When MnFe2Ni9 [P4/mmm] is calculated with GGA-PBEsol, the unit-cell parameter a is 3.496 angstrom, the unit-cell parameter c is 10.49 angstrom, the ρ_calc is 8.997 g/cc, the mean nearest-neighbor separation is 2.457 angstrom, the shortest Mn–neighbor distance in the first coordination shell is 2.472 angstrom and the maximum distance from Mn to its first-shell neighbors is 2.496 angstrom.

We ran GGA-PBEsol on Mn2FeNi [P4/mmm] and found that its unit-cell parameter a is 2.830 angstrom, its unit-cell parameter c is 5.597 angstrom, its ρ_calc is 8.312 g/cc and its mean nearest-neighbor separation is 2.432 angstrom.

When TaSnPtS6 [P3m1] (at 1 GPa) is calculated with rev-vdW-DF2, the unit-cell parameter a is 3.527 angstrom, the unit-cell parameter c is 16.57 angstrom, the ρ_calc is 6.391 g/cc, the mean nearest-neighbor separation is 2.482 angstrom, the shortest Sn–neighbor distance in the first coordination shell is 2.550 angstrom and the maximum distance from Sn to its first-shell neighbors is 2.551 angstrom.

We ran GGA-PBEsol on HfTiO4 [C2/m] (-1.5% uniaxial strain along [010]) and found that its unit-cell parameter a is 10.85 angstrom, its lattice constant b is 3.820 angstrom, its unit-cell parameter c is 7.749 angstrom, its ρ_calc is 6.433 g/cc, its mean nearest-neighbor separation is 1.958 angstrom and its shortest Hf–neighbor distance in the first coordination shell is 1.993 angstrom. Measurements on unstrained HfTiO4 (Pbcn) find a density of 7.21 g/cm³.

We ran GGA-PBE on Au3Cd [Pm-3m] (at 3 GPa) and found that its unit-cell parameter a is 4.177 angstrom, its ρ_calc is 16.02 g/cc, its mean nearest-neighbor separation is 2.954 angstrom, its shortest Cd–neighbor distance in the first coordination shell is 2.954 angstrom, its maximum distance from Cd to its first-shell neighbors is 2.954 angstrom and its volumetric strain is -2.364 %.

We ran GGA-PBE on Fe3Ni4 [C2/m] (-3% biaxial strain in the (100) plane) and found that its unit-cell parameter a is 11.18 angstrom, its lattice constant b is 2.451 angstrom, its unit-cell parameter c is 6.001 angstrom, its ρ_calc is 8.717 g/cc, its mean nearest-neighbor separation is 2.445 angstrom and its shortest Fe–neighbor distance in the first coordination shell is 2.442 angstrom.

We ran GGA-PBEsol on WO3 [P21/c] and found that its unit-cell parameter a is 5.343 angstrom, its lattice constant b is 5.300 angstrom, its unit-cell parameter c is 7.703 angstrom, its ρ_calc is 7.061 g/cc, its mean nearest-neighbor separation is 1.810 angstrom and its conventional-cell β is 90.66 °. In the lab, WO3 (triclinic, P-1) shows a density of 7.16 g/cm³.

We ran GGA-PBEsol on tetragonal PbTiO3 [P4mm] (+1.6% uniaxial strain along [110]) and found that its unit-cell parameter a is 3.909 angstrom, its ρ_calc is 8.030 g/cc, its mean nearest-neighbor separation is 2.009 angstrom, its shortest Pb–neighbor distance in the first coordination shell is 2.522 angstrom and its maximum distance from Pb to its first-shell neighbors is 2.816 angstrom. When unstrained PbTiO3 (P4mm) is measured, the density is 7.9 g/cm³ (single crystal). When unstrained PbTiO3 (tetragonal, P4mm) is measured, a = 3.902, c = 4.147 Å.

We ran GGA-PBEsol on HfTa3Si4 [Pmmm] (at 5 GPa) and found that its unit-cell parameter a is 3.572 angstrom, its lattice constant b is 4.589 angstrom, its unit-cell parameter c is 7.485 angstrom, its ρ_calc is 11.28 g/cc, its mean nearest-neighbor separation is 2.579 angstrom and its shortest Hf–neighbor distance in the first coordination shell is 2.609 angstrom.

When Na2Co2B2O7 [P-31c] is calculated with PBE+U, the unit-cell parameter a is 5.005 angstrom and the unit-cell parameter c is 15.40 angstrom.

We ran r²SCAN on HfTaC2 [P4/mmm] and found that its unit-cell parameter a is 3.214 angstrom, its unit-cell parameter c is 4.535 angstrom, its ρ_calc is 13.59 g/cc and its mean nearest-neighbor separation is 2.268 angstrom. In the lab, Ta0.5Hf0.5C (alloy, rock salt, Fm-3m) shows a density of 13.6 g/cm³ (X-ray diffraction).

When TaNbN2 [Pmm2] is calculated with GGA-PBE, the unit-cell parameter a is 2.891 angstrom, the lattice constant b is 2.957 angstrom, the unit-cell parameter c is 15.36 angstrom, the ρ_calc is 11.46 g/cc, the mean nearest-neighbor separation is 2.232 angstrom and the shortest Ta–neighbor distance in the first coordination shell is 2.218 angstrom.

We ran PBE+D3(BJ) on Sn2Ge2SSe7 [Cm] (+3% uniaxial strain along [001]) and found that its unit-cell parameter a is 24.27 angstrom, its lattice constant b is 3.678 angstrom, its unit-cell parameter c is 6.607 angstrom, its ρ_calc is 5.641 g/cc, its mean nearest-neighbor separation is 2.603 angstrom and its shortest Sn–neighbor distance in the first coordination shell is 2.634 angstrom.

We ran PBE+U on NaLuCo6O8 [R-3] and found that its unit-cell parameter a is 8.002 angstrom and its unit-cell parameter c is 9.743 angstrom.

We ran r²SCAN on In2TeS [R-3m] and found that its unit-cell parameter a is 4.204 angstrom, its unit-cell parameter c is 20.53 angstrom, its ρ_calc is 6.170 g/cc and its mean nearest-neighbor separation is 2.924 angstrom.

We ran GGA-PBEsol on ZrWMo4N6 [P3m1] (-2.4% uniaxial strain along [1-100]) and found that its unit-cell parameter a is 2.818 angstrom, its unit-cell parameter c is 17.24 angstrom, its ρ_calc is 10.25 g/cc, its mean nearest-neighbor separation is 2.152 angstrom, its shortest Mo–neighbor distance in the first coordination shell is 2.124 angstrom and its maximum distance from Mo to its first-shell neighbors is 2.199 angstrom.

We ran GGA-PBEsol on 6H-ZnS (-0.8% biaxial strain in the (0001) plane) and found that its unit-cell parameter a is 3.757 angstrom, its unit-cell parameter c is 18.68 angstrom, its ρ_calc is 4.251 g/cc, its mean nearest-neighbor separation is 2.310 angstrom, its shortest Zn–neighbor distance in the first coordination shell is 2.310 angstrom and its maximum distance from Zn to its first-shell neighbors is 2.321 angstrom. Experimentally, unstrained ZnS (6H, P63mc) has a = 3.82, c = 18.71 Å and a density of 4.099 g/cm³.

We ran GGA-PBEsol on Ag6ZnSn [Pmm2] (-2.4% biaxial strain in the (100) plane) and found that its unit-cell parameter a is 4.773 angstrom, its lattice constant b is 5.688 angstrom, its unit-cell parameter c is 4.891 angstrom, its ρ_calc is 10.39 g/cc, its mean nearest-neighbor separation is 2.787 angstrom and its shortest Ag–neighbor distance in the first coordination shell is 2.762 angstrom.

We ran GGA-PBEsol on La2VMoN4 [P-6m2] (+3% biaxial strain in the (0001) plane) and found that its unit-cell parameter a is 3.158 angstrom, its unit-cell parameter c is 11.59 angstrom, its ρ_calc is 7.978 g/cc, its mean nearest-neighbor separation is 2.238 angstrom, its shortest N–neighbor distance in the first coordination shell is 2.145 angstrom and its maximum distance from N to its first-shell neighbors is 2.568 angstrom.

When InGaSe2 [I222] (+0.75% biaxial strain in the (001) plane) is calculated with r²SCAN, the unit-cell parameter a is 6.608 angstrom, the lattice constant b is 8.001 angstrom, the unit-cell parameter c is 7.975 angstrom, the ρ_calc is 5.395 g/cc, the mean nearest-neighbor separation is 2.679 angstrom and the shortest Ga–neighbor distance in the first coordination shell is 2.441 angstrom.

When Ba2TiVS6 [P-3m1] (+0.75% biaxial strain in the (11-20) plane) is calculated with LDA, the unit-cell parameter a is 6.603 angstrom, the unit-cell parameter c is 5.548 angstrom, the ρ_calc is 4.513 g/cc, the mean nearest-neighbor separation is 2.534 angstrom, the shortest Ti–neighbor distance in the first coordination shell is 2.390 angstrom and the maximum distance from Ti to its first-shell neighbors is 2.395 angstrom.

When CdZnNbVO7 [P1] is calculated with GGA-PBE, the unit-cell parameter a is 5.364 angstrom, the lattice constant b is 5.429 angstrom, the unit-cell parameter c is 5.907 angstrom, the ρ_calc is 4.493 g/cc, the mean nearest-neighbor separation is 1.831 angstrom and the shortest Nb–neighbor distance in the first coordination shell is 1.855 angstrom.

When BaSnHf2O6 [Amm2] is calculated with GGA-PBE, the unit-cell parameter a is 8.362 angstrom, the lattice constant b is 5.913 angstrom, the unit-cell parameter c is 6.006 angstrom, the ρ_calc is 7.930 g/cc, the mean nearest-neighbor separation is 2.156 angstrom and the shortest Ba–neighbor distance in the first coordination shell is 2.862 angstrom.

We ran GGA-PBEsol on a 2D sheet of AgBiCl4 (+1% uniaxial strain along a shortest lattice vector) and found that its unit-cell parameter a is 4.010 angstrom, its lattice constant b is 7.004 angstrom, its mean nearest-neighbor separation is 2.695 angstrom, its distance between the outermost atomic planes is 3.190 angstrom, its shortest Bi–neighbor distance in the first coordination shell is 2.682 angstrom and its maximum distance from Bi to its first-shell neighbors is 2.747 angstrom.